Calculated properties

| formula | space group | method | remark | result |
|---|---|---|---|---|
| orthorhombic LaPoI | Pmmn | r2SCAN meta-GGA | - | r2SCAN band gap without spin-orbit coupling 1.94 eV |
| trigonal CaLa2Mn3O9 | P-3c1 | r²SCAN+U | - | computed energy gap E_g in the insulating spin channel 3.76 eV |
| Pd12Pt3Zn | P4/mmm | r2SCAN meta-GGA | - | plasma frequency ω_p 4.33 eV; v_F,rms 2.66 ×10⁵ m/s; bulk resistivity × electron mean free path 9.28 ×10⁻¹⁶ Ω m²; minimum plasma frequency 3.41 eV; largest principal plasma frequency 4.72 eV; product of resistivity and electron mean free path along the most favourable axis 7.92 ×10⁻¹⁶ Ω m² |
| orthorhombic Rb2LiPuBr5 | Cmc21 | r²SCAN+rVV10 | - | closest Li–Br contact distance 2.43 Å; closest Pu–Br contact distance 2.94 Å; closest Rb–Br contact distance 3.32 Å |
| tetragonal Pd5SbAs | P4/mmm | r2SCAN meta-GGA | metallic, and in good metals electrons carry most of the heat | B/G 5.96; longitudinal wave speed c_L 4.25 km/s; transverse wave speed c_T 1.57 km/s; average sound velocity 1.78 km/s; Debye temperature (Θ_D) 209 K; minimum lattice contribution to the thermal conductivity 0.64 W/m-K |
| monoclinic Mg8Pt2Ga | C2/m | r2SCAN meta-GGA | - | mean atoms-in-molecules (AIM) basin volume for Mg 7.3 Å3; mean atoms-in-molecules (AIM) basin volume for Pt 51.4 Å3; mean atoms-in-molecules (AIM) basin volume for Ga 47.6 Å3 |
| orthorhombic AgPdIrO4 | Imma | r2SCAN meta-GGA | - | mean atoms-in-molecules (AIM) basin volume for Ag 18.7 Å3; mean atoms-in-molecules (AIM) basin volume for Pd 16.3 Å3; mean atoms-in-molecules (AIM) basin volume for Ir 12.0 Å3; mean atoms-in-molecules (AIM) basin volume for O 11.0 Å3 |
| triclinic ordered K0.5Li0.5HgF4 | P-1 | r2SCAN meta-GGA | - | average Bader charge of K 0.90 e; average Bader charge of Li 0.93 e; average Bader charge of Hg 1.59 e; average Bader charge of F -0.63 e |
| rhombohedral Sr2CoReO6 | R-3 | r²SCAN+U | - | average Bader charge of Sr 1.64 e; average Bader charge of Co 1.44 e; average Bader charge of Re 2.81 e; average Bader charge of O -1.26 e |
| C8H11ClCoN3O5P | C2/m | r²SCAN+rVV10 | - | occupation n_2p per O atom 5.0; oxygen 2p band centre (filled states only, valence band top at zero) -4.82 eV; occupation n_2p per N atom 3.0; nitrogen 2p band centre (filled states only, valence band top at zero) -6.01 eV; occupation n_1s per H atom 0.5; hydrogen 1s band centre (filled states only, valence band top at zero) -7.73 eV |
| hexagonal ZrNbAlC | P63mc | r2SCAN meta-GGA | - | bulk modulus K 158 GPa |
| C3H5NO2SZn | P212121 | r²SCAN+rVV10 | - | mean atoms-in-molecules (AIM) basin volume for N 11.7 Å3; mean atoms-in-molecules (AIM) basin volume for H 4.5 Å3; mean atoms-in-molecules (AIM) basin volume for Zn 11.9 Å3; mean atoms-in-molecules (AIM) basin volume for C 6.5 Å3; mean atoms-in-molecules (AIM) basin volume for O 15.7 Å3; mean atoms-in-molecules (AIM) basin volume for S 24.2 Å3 |